{"formula": "Sn2In3Sr3GeH3", "sg": "R3", "xc": "PET-OMAD-S+D3(BJ) (machine-learned potential)", "transverse speed of sound in a polycrystal [km/s]": 2.138, "elastic Debye temperature [K]": 253.4}
{"formula": "Zn6Cd4SeS3Te6", "sg": "Cm", "xc": "Stillinger-Weber (force field)", "transverse speed of sound in a polycrystal [km/s]": 2.207, "elastic Debye temperature [K]": 244.6}
{"formula": "BeCuAgCl4", "sg": "I-4", "xc": "r2SCAN meta-GGA", "transverse speed of sound in a polycrystal [km/s]": 1.225, "elastic Debye temperature [K]": 145.9}
{"formula": "In2Au4ZrHf3", "sg": "Amm2", "xc": "MACE-MPA-0 (machine-learned potential)", "transverse speed of sound in a polycrystal [km/s]": 1.738, "elastic Debye temperature [K]": 213.0}
{"formula": "SnCsF2Br", "sg": "Cm", "xc": "DFT (PBEsol)", "transverse speed of sound in a polycrystal [km/s]": 0.987, "elastic Debye temperature [K]": 106.3}
{"formula": "CuAsSe2", "sg": "Pna21", "xc": "DFT (PBEsol)", "transverse speed of sound in a polycrystal [km/s]": 1.618, "elastic Debye temperature [K]": 193.1}
{"formula": "Ca8Pd3Au3Zn2", "sg": "Fmm2", "xc": "MACE-MPA-0 (machine-learned potential)", "transverse speed of sound in a polycrystal [km/s]": 1.893, "elastic Debye temperature [K]": 214.3}
{"formula": "Sc3CoZn2", "sg": "P4/mmm", "xc": "r2SCAN meta-GGA", "transverse speed of sound in a polycrystal [km/s]": 3.267, "elastic Debye temperature [K]": 414.9}